Relaxed structures from a DFT study of interstitial H near the interface of HfO2 on Ga-terminated GaAs(001)

They can include metastable forms and reference structures, such as a clean host or a free molecule. Learned potentials proposed many of the starting structures, and made any amorphous part.

A periodic cell (As40Ga48H3Hf38O87, charge -1), relaxed in r2SCAN:
216
Lattice="11.3358 0 0 0 11.3358 0 0.2078 -0.655 27.7449" pbc="T T T"
Ga 8.305 0.371 0.238
Ga 3.364 10.866 0.197
Ga 5.524 8.329 0.25
Ga 5.922 2.702 0.438
Ga 11.07 3.057 0.381
Ga 2.525 5.555 0.459
Ga 0.386 8.16 0.574
Ga 8.693 5.583 0.773
As 7.22 9.772 1.53
As 4.344 1.3 1.63
As 9.941 1.38 1.747
As 4.231 6.871 1.743
As 1.658 9.831 1.733
As 1.356 4.074 1.893
As 7.155 4.168 1.941
As 10.117 7.045 2.014
Ga 5.815 11.191 3.028
Ga 0.131 11.256 3.092
Ga 2.921 2.658 3.162
Ga 2.905 8.337 3.204
Ga 8.535 8.462 3.229
Ga 8.59 2.731 3.288
Ga 5.76 5.659 3.275
Ga 0.103 5.556 3.393
As 4.336 9.85 4.457
As 1.492 1.293 4.599
As 7.156 1.261 4.592
As 4.328 4.131 4.571
As 10.045 9.867 4.56
As 9.963 4.152 4.715
As 1.549 6.983 4.72
As 7.037 7.167 4.706
Ga 8.643 -0.08 6.01
Ga 0.089 2.714 6.036
Ga 5.758 2.727 6.004
Ga 8.487 5.651 5.982
Ga 0.072 8.431 6.043
Ga 2.954 11.175 6.007
Ga 2.949 5.509 6.065
Ga 5.365 8.804 6.399
H 4.368 9.756 7.329
As 4.355 1.31 7.405
As 1.509 4.108 7.445
As 9.989 6.977 7.418
As 10.026 1.318 7.477
As 7.18 4.144 7.455
As 4.34 6.883 7.51
As 1.498 9.811 7.475
As 7.276 9.857 7.456
Ga 5.781 -0.105 8.823
Ga 2.974 2.724 8.827
Ga 0.08 5.549 8.806
Ga 8.604 8.387 8.847
Ga 0.081 -0.116 8.902
Ga 8.602 2.727 8.891
Ga 5.778 5.528 8.918
Ga 2.943 8.373 8.874
As 1.579 1.322 10.251
As 7.164 1.305 10.304
As 4.335 4.122 10.318
As 10.028 4.177 10.288
As 1.484 6.907 10.258
As 7.179 7.02 10.303
As 4.382 9.829 10.28
As 9.942 9.807 10.298
Ga 0.212 2.783 11.629
Ga 11.347 8.302 11.59
Ga 2.985 -0.079 11.693
Ga 5.777 2.725 11.715
Ga 2.884 5.514 11.737
Ga 8.606 5.614 11.697
Ga 5.771 8.451 11.748
Ga 8.482 -0.167 11.776
As 10.101 1.338 12.902
As 1.51 9.695 12.86
As 7.178 4.226 13.123
As 4.333 6.991 13.062
As 4.386 1.356 13.19
As 9.956 7.003 13.181
As 1.522 4.095 13.263
As 7.064 9.791 13.355
Ga 11.179 10.876 14.069
Ga 8.606 2.635 14.237
Ga 2.774 8.292 14.391
Ga 5.576 5.485 14.489
Ga 0.27 5.815 14.489
Ga 6.007 0.306 14.709
Ga 3.268 2.972 14.652
Ga 8.697 8.494 14.707
O 7.579 1.281 14.911
O 9.829 9.943 14.957
O 1.627 6.973 15.072
O 4.295 4.379 15.326
H 3.317 9.255 15.482
O 0.598 -0.155 15.738
O 9.059 2.97 16.034
O 3.136 2 16.178
O 5.936 6.084 16.206
O 11.121 5.415 16.265
O 8.209 7.804 16.394
O 5.85 0.788 16.524
O 10.874 8.084 16.505
O 5.468 9.092 16.828
Hf 1.688 0.89 17.039
Hf 7.852 1.453 17.008
Hf 10.499 10.165 16.953
O 0.774 2.736 17.147
Hf 1.372 6.971 17.131
O 8.784 -0.202 17.203
O 3.441 7.235 17.161
O 3.363 -0.242 17.27
Hf 10.418 3.807 17.283
Hf 4.228 5.238 17.272
Hf 6.402 7.573 17.506
O 2.196 5.113 17.626
O 1.643 8.964 17.759
Hf 9.705 7.329 17.924
Hf 3.738 9.231 17.853
Hf 4.585 1.402 17.995
O 11.393 0.26 18.192
O 4.082 3.47 18.288
O 9.249 5.303 18.299
O 6.592 2.042 18.601
O 9.204 2.316 18.551
O 5.33 6.08 18.726
O 10.296 9.152 18.757
Hf 1.977 3.536 18.866
O 0.19 6.914 18.878
O 7.896 7.82 18.934
O 2.481 1.523 18.978
O 11.269 3.868 19.192
O 4.958 0.063 19.4
O 5.009 8.489 19.351
Hf 0.878 8.961 19.666
Hf 10.593 1.121 19.84
O 2.537 7.331 20.045
O 2.73 10.064 20.008
Hf 9.624 4.707 20.189
Hf 7.661 2.123 20.299
O 8.825 0.444 20.421
O 2.285 4.593 20.573
Hf 4.511 6.758 20.554
O 0.22 10.733 20.659
O 7.716 4.119 20.838
Hf 4.878 10.004 20.81
Hf 7.922 8.051 20.88
O 0.803 1.875 21.04
Hf 2.323 0.437 21.111
O 9.728 2.743 21.073
O 9.272 6.541 21.093
O 5.037 4.756 21.302
O 6.769 9.693 21.331
O 6.436 6.808 21.358
O 11.153 5.082 21.538
Hf 1.445 6.386 21.486
O 0.454 8.177 21.518
O 9.252 9.402 21.636
O 3.503 2.178 21.696
O 6.752 1.175 21.821
O 4.372 8.346 21.968
O 4.13 -0.093 22.186
Hf 3.401 4.061 22.231
Hf 8.081 -0.368 22.288
Hf 11.261 3.117 22.447
Hf 6.68 4.953 22.438
O 3.225 6.215 22.425
Hf 11.078 9.866 22.626
O 1.618 10.765 22.735
O 9.914 0.203 23.148
Hf 10.041 6.312 23.089
O 1.636 3.889 23.212
O 7.979 6.272 23.327
Hf 4.713 1.465 23.389
O 9.909 4.241 23.539
O 0.69 6.425 23.52
O 6.364 3.064 23.566
O 10.117 8.323 23.73
Hf 4.158 7.645 23.858
O 0.348 1.972 24.02
O 5.562 5.649 24.048
O 7.685 10.284 24.108
O 3.912 3.42 24.191
O 4.357 9.769 24.441
O 2.991 1.12 24.504
O 2.292 8.306 24.524
O 6.053 8.011 24.551
Hf 2.424 10.394 24.683
O 5.9 0.715 24.834
O 11.507 10.236 24.768
Hf 1.925 2.93 25.081
Hf 10.564 0.718 25.151
O 3.342 6.14 25.232
O 9.142 2.163 25.296
Hf 7.131 2.36 25.33
O 9.629 6.285 25.278
Hf 7.399 6.539 25.289
Hf 6.174 9.861 25.303
Hf 1.394 6.58 25.417
O 7.76 4.401 25.5
Hf 9.854 4.255 25.572
O 0.613 4.577 25.569
Hf 9.897 8.807 25.626
Hf 4.752 4.711 25.695
O 7.992 8.354 26.12
O 0.52 1.803 26.454
O 11.418 7.922 26.543
O 9.581 10.685 26.468
O 5.734 3.079 26.637
O 3.092 3.884 26.648
O 2.477 10.631 26.599
O 5.858 6.248 26.686
O 7.313 0.941 27.198
O 5.086 9.267 27.16
H 8.252 5.9 27.468
O 1.759 6.302 27.512
O 10.036 3.73 27.569

A periodic cell (As40Ga48H3Hf38O87, charge +1), relaxed in HSE06:
216
Lattice="11.3358 0 0 0 11.3358 0 0.2078 -0.655 27.7449" pbc="T T T"
Ga 8.331 0.366 0.214
Ga 5.525 8.303 0.209
Ga 3.38 10.859 0.186
Ga 5.928 2.687 0.422
Ga 11.071 3.05 0.357
Ga 2.511 5.516 0.429
Ga 0.407 8.152 0.563
Ga 8.696 5.574 0.765
As 7.251 9.756 1.479
As 4.358 1.28 1.649
As 4.224 6.842 1.711
As 1.675 9.831 1.75
As 9.949 1.374 1.751
As 1.355 4.052 1.902
As 7.165 4.145 1.94
As 10.142 7.03 2.011
Ga 5.91 11.205 2.966
Ga 0.111 11.228 3.08
Ga 2.952 2.669 3.156
Ga 5.707 5.595 3.216
Ga 2.874 8.266 3.163
Ga 8.605 8.517 3.158
Ga 8.597 2.718 3.287
Ga 0.115 5.546 3.394
As 4.582 9.606 4.336
As 1.449 1.335 4.574
As 7.158 1.258 4.602
As 4.309 4.142 4.602
As 7.184 7.024 4.571
As 10.031 9.886 4.589
As 9.966 4.148 4.713
As 1.543 6.98 4.737
H 3.697 10.627 5.056
Ga 8.61 -0.077 6.044
Ga 5.76 2.738 5.985
Ga 0.049 8.424 6.026
Ga 0.063 2.745 6.07
Ga 2.952 5.546 6.098
Ga 8.538 5.591 6.056
Ga 5.816 8.369 6.076
Ga 2.595 0.166 6.355
As 9.975 7.009 7.442
As 7.177 9.846 7.444
As 10.006 1.325 7.495
As 4.368 1.358 7.467
As 1.508 4.133 7.463
As 7.141 4.15 7.477
As 4.354 6.999 7.487
As 1.426 9.781 7.557
Ga 11.4 5.565 8.826
Ga 5.757 -0.1 8.884
Ga 8.59 2.746 8.911
Ga 2.952 2.774 8.892
Ga 5.757 5.591 8.928
Ga 2.936 8.391 8.946
Ga 8.559 8.414 8.864
Ga 11.363 -0.082 8.982
As 1.562 1.346 10.28
As 7.159 1.312 10.305
As 4.332 4.173 10.326
As 10.015 4.195 10.3
As 1.48 6.914 10.266
As 7.174 7.033 10.323
As 9.899 9.819 10.32
As 4.358 9.85 10.314
Ga 11.338 8.326 11.598
Ga 2.957 -0.05 11.735
Ga 0.196 2.814 11.66
Ga 5.766 2.75 11.714
Ga 8.605 5.626 11.725
Ga 8.456 -0.156 11.813
Ga 2.875 5.532 11.77
Ga 5.768 8.46 11.767
As 10.081 1.356 12.902
As 1.495 9.707 12.875
As 7.173 4.229 13.127
As 4.332 7.005 13.062
As 4.374 1.392 13.181
As 9.957 7.028 13.184
As 1.502 4.129 13.278
As 7.043 9.806 13.364
Ga 11.15 10.888 14.076
Ga 8.597 2.642 14.266
Ga 2.786 8.304 14.408
Ga 5.579 5.501 14.496
Ga 0.264 5.86 14.531
Ga 6 0.34 14.695
Ga 3.258 3.007 14.661
Ga 8.687 8.509 14.719
O 7.589 1.269 14.912
O 9.799 9.963 14.954
O 1.649 6.984 15.088
O 4.289 4.407 15.31
H 3.367 9.299 15.441
O 0.549 -0.116 15.735
O 9.034 2.98 16.054
O 3.113 2.036 16.171
O 5.945 6.096 16.199
O 11.079 5.451 16.276
O 8.219 7.805 16.385
O 5.819 0.851 16.483
O 10.912 8.13 16.498
O 5.497 9.121 16.845
Hf 1.651 0.925 17.024
Hf 7.822 1.46 17.025
Hf 10.47 10.193 16.96
O 0.77 2.777 17.136
O 3.318 -0.208 17.168
O 8.752 -0.186 17.212
Hf 1.431 7.028 17.155
O 3.493 7.272 17.184
Hf 10.402 3.828 17.291
Hf 4.234 5.259 17.27
Hf 6.394 7.579 17.52
O 2.206 5.148 17.63
O 1.707 8.992 17.797
Hf 9.735 7.329 17.889
Hf 3.802 9.342 17.895
Hf 4.544 1.382 17.962
O 11.369 0.291 18.189
O 4.07 3.474 18.268
O 9.266 5.313 18.312
O 6.541 1.959 18.642
O 9.155 2.339 18.574
O 5.351 6.053 18.725
O 10.302 9.159 18.741
Hf 1.986 3.552 18.846
O 0.214 6.948 18.865
O 7.922 7.797 18.912
O 2.481 1.528 18.955
O 4.903 -0.185 19.178
O 11.26 3.847 19.195
O 5.039 8.441 19.366
Hf 0.88 8.96 19.668
Hf 10.59 1.138 19.852
O 2.545 7.315 20.065
O 2.718 10.059 20.052
Hf 9.622 4.7 20.196
Hf 7.653 2.119 20.302
O 8.828 0.456 20.438
Hf 4.521 6.742 20.541
O 2.279 4.581 20.58
O 0.221 10.741 20.67
O 7.714 4.108 20.839
Hf 4.875 9.971 20.805
Hf 7.926 8.043 20.854
Hf 2.295 0.416 21.149
O 0.798 1.868 21.054
O 9.733 2.747 21.089
O 9.262 6.528 21.109
O 5.036 4.747 21.308
O 6.777 9.687 21.3
O 6.45 6.793 21.356
O 11.153 5.086 21.543
Hf 1.454 6.385 21.493
O 0.456 8.172 21.521
O 9.25 9.389 21.631
O 3.495 2.166 21.715
O 6.732 1.154 21.811
O 4.389 8.33 21.964
O 4.144 -0.088 22.144
Hf 3.398 4.053 22.225
Hf 8.076 -0.383 22.268
Hf 11.273 3.13 22.443
Hf 6.685 4.961 22.422
O 3.23 6.205 22.436
Hf 11.07 9.845 22.624
O 1.618 10.734 22.76
Hf 10.039 6.308 23.091
O 9.9 0.172 23.167
O 1.646 3.882 23.229
O 7.984 6.253 23.342
Hf 4.725 1.452 23.38
O 9.917 4.241 23.545
O 0.688 6.427 23.53
O 6.372 3.052 23.575
O 10.107 8.313 23.734
Hf 4.161 7.629 23.855
O 0.341 1.972 24.02
O 5.579 5.632 24.054
O 7.654 10.264 24.081
O 3.918 3.397 24.19
O 4.358 9.765 24.431
O 2.993 1.098 24.498
O 2.313 8.287 24.549
O 6.036 7.99 24.584
Hf 2.424 10.375 24.695
O 5.905 0.715 24.844
O 11.505 10.214 24.777
Hf 10.561 0.701 25.127
Hf 1.931 2.901 25.07
O 3.353 6.115 25.236
O 9.148 2.153 25.307
Hf 7.14 2.357 25.318
O 9.631 6.276 25.292
Hf 7.405 6.523 25.286
Hf 6.174 9.855 25.284
Hf 1.406 6.556 25.411
O 7.774 4.391 25.529
Hf 9.867 4.242 25.563
O 0.621 4.562 25.585
Hf 9.906 8.781 25.628
Hf 4.757 4.685 25.673
O 7.997 8.342 26.124
O 0.522 1.787 26.455
O 9.588 10.667 26.463
O 5.743 3.061 26.642
O 3.103 3.853 26.649
O 11.43 7.902 26.554
O 2.478 10.622 26.618
O 5.866 6.223 26.696
O 7.319 0.92 27.223
O 5.093 9.261 27.186
H 8.233 5.926 27.513
O 1.78 6.295 27.526
O 10.041 3.729 27.583

A periodic cell (As40Ga48H3Hf38O87, charge +1), relaxed in HSE06:
216
Lattice="11.3358 0 0 0 11.3358 0 0.2078 -0.655 27.7449" pbc="T T T"
Ga 8.312 0.358 0.219
Ga 5.52 8.305 0.212
Ga 3.381 10.859 0.182
Ga 5.919 2.673 0.412
Ga 11.068 3.055 0.352
Ga 2.518 5.533 0.435
Ga 0.409 8.154 0.556
Ga 8.692 5.576 0.754
As 7.196 9.772 1.517
As 4.354 1.279 1.648
As 9.948 1.372 1.733
As 4.217 6.875 1.732
As 1.692 9.821 1.73
As 1.354 4.059 1.888
As 7.164 4.136 1.916
As 10.136 7.032 1.997
Ga 5.812 11.171 3.046
Ga 0.159 11.254 3.031
Ga 2.932 2.657 3.139
Ga 8.597 8.525 3.136
Ga 5.702 5.58 3.187
Ga 2.918 8.336 3.216
Ga 8.598 2.716 3.266
Ga 0.114 5.547 3.377
As 7.181 7.012 4.532
As 4.36 9.815 4.547
As 10.097 9.87 4.524
As 1.504 1.283 4.571
As 7.16 1.256 4.586
As 4.322 4.119 4.587
As 9.984 4.126 4.696
As 1.556 6.973 4.708
Ga 8.714 -0.047 5.932
Ga 5.708 8.348 5.937
Ga 0.109 2.701 6.027
Ga 5.788 2.734 5.991
Ga 8.549 5.586 6.019
Ga 0.094 8.421 6.016
Ga 2.902 11.178 5.985
Ga 2.962 5.537 6.066
As 7.404 9.616 7.189
As 4.295 1.348 7.367
As 1.51 4.128 7.428
As 10.019 6.973 7.407
As 10.026 1.322 7.475
As 7.153 4.166 7.46
As 4.361 6.99 7.469
As 1.487 9.825 7.47
H 6.618 10.582 8.071
Ga 2.933 2.764 8.839
Ga 0.085 5.543 8.805
Ga 0.081 -0.094 8.916
Ga 8.604 2.763 8.866
Ga 5.758 5.588 8.91
Ga 8.643 8.336 8.874
Ga 2.894 8.387 8.869
Ga 5.431 0.231 9.162
As 1.482 6.915 10.247
As 1.566 1.343 10.262
As 7.193 1.363 10.343
As 4.327 4.158 10.294
As 10.019 4.191 10.287
As 7.174 7.03 10.311
As 4.307 9.807 10.332
As 9.924 9.834 10.281
Ga 0.2 2.808 11.643
Ga 11.337 8.326 11.578
Ga 5.763 2.795 11.74
Ga 2.878 5.526 11.74
Ga 8.61 5.627 11.716
Ga 8.467 -0.183 11.81
Ga 2.926 -0.05 11.755
Ga 5.788 8.462 11.771
As 10.079 1.353 12.888
As 1.479 9.697 12.882
As 4.329 7.001 13.04
As 7.183 4.25 13.143
As 4.373 1.395 13.174
As 9.962 7.03 13.173
As 1.506 4.13 13.259
As 7.049 9.804 13.368
Ga 11.139 10.888 14.078
Ga 8.599 2.638 14.261
Ga 2.79 8.298 14.402
Ga 5.572 5.515 14.498
Ga 0.269 5.857 14.52
Ga 5.996 0.347 14.693
Ga 3.254 3.014 14.654
Ga 8.695 8.498 14.726
O 7.591 1.266 14.904
O 9.789 9.966 14.955
O 1.649 6.985 15.081
O 4.284 4.415 15.302
H 3.386 9.298 15.419
O 0.543 -0.113 15.73
O 9.036 2.976 16.046
O 3.108 2.035 16.157
O 5.934 6.107 16.199
O 11.081 5.443 16.26
O 8.211 7.803 16.387
O 5.817 0.858 16.477
O 10.9 8.128 16.494
O 5.488 9.127 16.847
Hf 1.648 0.929 17.019
Hf 7.822 1.461 17.024
Hf 10.468 10.195 16.962
O 0.769 2.78 17.129
O 3.315 -0.206 17.16
O 8.749 -0.185 17.209
Hf 1.423 7.031 17.151
O 3.484 7.279 17.181
Hf 10.401 3.829 17.286
Hf 4.226 5.264 17.268
Hf 6.382 7.586 17.528
O 2.2 5.152 17.629
O 1.697 8.998 17.79
Hf 9.726 7.334 17.895
Hf 3.793 9.349 17.9
Hf 4.541 1.382 17.96
O 11.365 0.296 18.183
O 4.066 3.475 18.258
O 9.265 5.316 18.306
O 6.539 1.957 18.64
O 9.152 2.341 18.567
O 5.342 6.055 18.723
O 10.299 9.163 18.741
Hf 1.983 3.554 18.845
O 2.48 1.531 18.946
O 0.208 6.949 18.858
O 7.915 7.805 18.914
O 4.899 -0.188 19.17
O 11.257 3.849 19.189
O 5.036 8.441 19.363
Hf 0.879 8.962 19.668
Hf 10.585 1.138 19.85
O 2.715 10.062 20.043
O 2.536 7.322 20.061
Hf 9.617 4.701 20.192
Hf 7.65 2.12 20.302
O 8.824 0.456 20.435
Hf 4.513 6.743 20.543
O 2.279 4.587 20.574
O 0.219 10.742 20.665
O 7.711 4.11 20.835
Hf 4.873 9.973 20.805
Hf 7.92 8.043 20.859
O 0.796 1.872 21.046
Hf 2.29 0.417 21.146
O 9.729 2.747 21.082
O 9.259 6.529 21.101
O 5.033 4.748 21.305
O 6.772 9.689 21.304
O 6.442 6.794 21.353
O 11.149 5.086 21.536
Hf 1.448 6.386 21.491
O 0.449 8.173 21.516
O 9.245 9.391 21.631
O 3.49 2.17 21.707
O 6.729 1.154 21.807
O 4.383 8.334 21.959
O 4.138 -0.084 22.136
Hf 3.395 4.056 22.224
Hf 8.074 -0.382 22.271
Hf 11.268 3.129 22.441
Hf 6.681 4.962 22.423
O 3.227 6.208 22.429
Hf 11.065 9.847 22.624
O 1.615 10.735 22.754
Hf 10.035 6.311 23.087
O 9.899 0.176 23.163
O 1.64 3.883 23.222
O 7.979 6.261 23.335
Hf 4.717 1.456 23.376
O 9.909 4.242 23.535
O 0.684 6.428 23.522
O 6.365 3.053 23.567
O 10.105 8.315 23.732
Hf 4.157 7.632 23.854
O 0.335 1.974 24.018
O 5.575 5.635 24.05
O 7.657 10.265 24.085
O 3.912 3.4 24.187
O 4.354 9.768 24.423
O 2.987 1.101 24.489
O 2.308 8.29 24.545
O 6.034 7.994 24.58
Hf 2.42 10.378 24.692
O 5.9 0.715 24.832
O 11.501 10.218 24.774
Hf 10.557 0.702 25.131
Hf 1.925 2.906 25.07
O 3.35 6.118 25.226
O 9.143 2.154 25.301
Hf 7.134 2.356 25.312
O 9.626 6.275 25.283
Hf 7.399 6.526 25.284
Hf 6.167 9.859 25.283
Hf 1.403 6.558 25.407
O 7.767 4.391 25.518
Hf 9.86 4.242 25.556
O 0.616 4.562 25.575
Hf 9.899 8.783 25.627
Hf 4.753 4.688 25.673
O 7.994 8.339 26.128
O 0.52 1.789 26.448
O 11.425 7.903 26.547
O 9.581 10.665 26.467
O 5.737 3.057 26.634
O 3.101 3.865 26.649
O 2.485 10.633 26.61
O 5.859 6.224 26.694
O 7.308 0.909 27.206
O 5.094 9.261 27.174
H 8.229 5.927 27.498
O 1.776 6.295 27.514
O 10.038 3.732 27.571

A periodic cell (As40Ga48H3Hf38O87, net moment 1 μB), relaxed in HSE06:
216
Lattice="11.3358 0 0 0 11.3358 0 0.2078 -0.655 27.7449" pbc="T T T"
Ga 8.334 0.366 0.212
Ga 5.532 8.303 0.226
Ga 3.381 10.856 0.206
Ga 5.926 2.682 0.432
Ga 11.073 3.047 0.369
Ga 2.516 5.503 0.424
Ga 0.421 8.152 0.573
Ga 8.702 5.573 0.774
As 7.271 9.765 1.465
As 4.361 1.275 1.664
As 4.228 6.806 1.685
As 9.948 1.369 1.752
As 1.689 9.823 1.769
As 1.355 4.056 1.904
As 7.171 4.14 1.941
As 10.147 7.033 2.013
Ga 5.914 11.179 2.976
Ga 0.129 11.246 3.101
Ga 2.931 2.658 3.175
Ga 5.71 5.589 3.223
Ga 2.919 8.243 3.157
Ga 8.607 8.521 3.165
Ga 8.599 2.713 3.299
Ga 0.118 5.551 3.407
As 4.696 9.483 4.243
As 1.438 1.347 4.604
As 7.151 1.256 4.607
As 4.311 4.135 4.607
As 7.214 6.996 4.567
As 10.04 9.886 4.595
As 9.974 4.141 4.72
As 1.551 6.992 4.738
H 3.651 10.466 5.185
Ga 8.61 -0.076 6.046
Ga 5.745 2.722 6.013
Ga 5.839 8.347 6.04
Ga 0.071 2.739 6.069
Ga 2.952 5.548 6.099
Ga 8.553 5.577 6.051
Ga 0.071 8.443 6.055
Ga 2.706 0.049 6.219
As 9.972 7.014 7.442
As 7.163 9.847 7.436
As 10.001 1.332 7.499
As 4.322 1.369 7.474
As 1.503 4.141 7.467
As 7.137 4.158 7.479
As 4.352 7.015 7.48
As 1.414 9.833 7.572
Ga 11.398 5.575 8.823
Ga 5.735 -0.074 8.857
Ga 2.953 2.784 8.892
Ga 8.581 2.751 8.909
Ga 5.745 5.601 8.922
Ga 2.91 8.416 8.921
Ga 8.552 8.426 8.857
Ga 11.352 -0.079 8.985
As 7.148 1.314 10.303
As 1.553 1.358 10.281
As 4.322 4.19 10.336
As 10.011 4.201 10.301
As 1.479 6.925 10.267
As 7.168 7.042 10.32
As 9.882 9.829 10.33
As 4.353 9.858 10.303
Ga 11.33 8.334 11.592
Ga 2.953 -0.043 11.721
Ga 0.192 2.82 11.659
Ga 5.759 2.761 11.705
Ga 8.599 5.634 11.718
Ga 8.439 -0.151 11.811
Ga 2.87 5.548 11.772
Ga 5.758 8.471 11.757
As 10.07 1.362 12.902
As 1.489 9.717 12.873
As 7.169 4.238 13.126
As 4.326 7.019 13.07
As 4.369 1.399 13.179
As 9.951 7.034 13.185
As 1.497 4.136 13.283
As 7.03 9.812 13.37
Ga 11.142 10.895 14.073
Ga 8.591 2.651 14.264
Ga 2.775 8.316 14.406
Ga 5.574 5.508 14.494
Ga 0.257 5.864 14.53
Ga 5.993 0.348 14.691
Ga 3.255 3.012 14.658
Ga 8.677 8.515 14.715
O 7.58 1.282 14.918
O 9.795 9.966 14.959
O 1.643 6.989 15.091
O 4.288 4.411 15.315
H 3.344 9.298 15.461
O 0.544 -0.112 15.735
O 9.03 2.986 16.058
O 3.11 2.041 16.174
O 5.944 6.098 16.203
O 11.075 5.459 16.284
O 8.218 7.81 16.389
O 5.815 0.852 16.486
O 10.912 8.134 16.502
O 5.495 9.12 16.847
Hf 1.649 0.928 17.021
Hf 7.818 1.465 17.024
Hf 10.467 10.195 16.958
O 0.764 2.779 17.137
O 3.314 -0.207 17.172
O 8.751 -0.179 17.214
Hf 1.428 7.028 17.153
O 3.49 7.271 17.189
Hf 10.399 3.832 17.292
Hf 4.232 5.26 17.27
Hf 6.394 7.578 17.522
O 2.204 5.147 17.63
O 1.705 8.991 17.799
Hf 9.733 7.33 17.889
Hf 3.799 9.34 17.892
Hf 4.542 1.383 17.963
O 11.368 0.293 18.189
O 4.069 3.476 18.271
O 9.262 5.315 18.316
O 6.539 1.963 18.645
O 9.154 2.342 18.577
O 5.351 6.052 18.727
O 10.3 9.161 18.743
Hf 1.984 3.553 18.847
O 0.212 6.949 18.867
O 7.921 7.796 18.917
O 2.479 1.531 18.954
O 4.903 -0.183 19.179
O 11.259 3.851 19.196
O 5.035 8.44 19.366
Hf 0.878 8.96 19.669
Hf 10.589 1.138 19.853
O 2.544 7.316 20.068
O 2.717 10.06 20.052
Hf 9.62 4.7 20.198
Hf 7.653 2.119 20.303
O 8.829 0.454 20.438
Hf 4.521 6.741 20.545
O 2.282 4.583 20.578
O 0.219 10.74 20.67
O 7.715 4.107 20.842
Hf 4.874 9.971 20.805
Hf 7.925 8.039 20.86
O 0.798 1.868 21.052
O 9.734 2.746 21.09
O 9.264 6.527 21.111
Hf 2.295 0.416 21.151
O 5.039 4.743 21.31
O 6.777 9.686 21.295
O 6.448 6.79 21.36
O 11.154 5.086 21.542
Hf 1.453 6.385 21.496
O 0.456 8.173 21.521
O 9.249 9.385 21.635
O 3.494 2.166 21.711
O 6.732 1.152 21.809
O 4.389 8.33 21.965
O 4.146 -0.086 22.142
Hf 3.4 4.051 22.226
Hf 8.076 -0.386 22.271
Hf 11.273 3.129 22.445
Hf 6.685 4.954 22.433
O 3.233 6.203 22.435
Hf 11.071 9.845 22.628
O 1.621 10.732 22.757
Hf 10.041 6.306 23.097
O 9.899 0.168 23.168
O 1.646 3.882 23.225
O 7.984 6.253 23.342
Hf 4.728 1.454 23.382
O 9.918 4.239 23.544
O 0.691 6.427 23.528
O 6.376 3.046 23.575
O 10.112 8.314 23.737
Hf 4.16 7.628 23.858
O 0.343 1.967 24.014
O 5.577 5.627 24.055
O 7.641 10.267 24.078
O 3.922 3.395 24.185
O 4.357 9.762 24.427
O 2.993 1.096 24.494
O 2.312 8.286 24.55
O 6.036 7.988 24.583
Hf 2.424 10.374 24.702
O 5.899 0.714 24.846
O 11.512 10.216 24.776
Hf 10.565 0.704 25.133
Hf 1.933 2.899 25.07
O 3.353 6.115 25.235
O 9.149 2.152 25.302
Hf 7.139 2.352 25.33
O 9.638 6.272 25.287
Hf 7.407 6.522 25.291
Hf 6.167 9.851 25.291
Hf 1.405 6.553 25.418
O 7.775 4.387 25.523
Hf 9.866 4.237 25.569
O 0.62 4.56 25.576
Hf 9.914 8.783 25.633
Hf 4.757 4.688 25.684
O 8.006 8.34 26.112
O 0.52 1.789 26.453
O 9.59 10.671 26.451
O 5.74 3.063 26.645
O 3.094 3.843 26.631
O 11.436 7.903 26.557
O 2.494 10.621 26.618
O 5.871 6.224 26.688
O 7.323 0.928 27.212
O 5.093 9.256 27.182
H 8.247 5.915 27.5
O 1.777 6.283 27.519
O 10.044 3.726 27.579
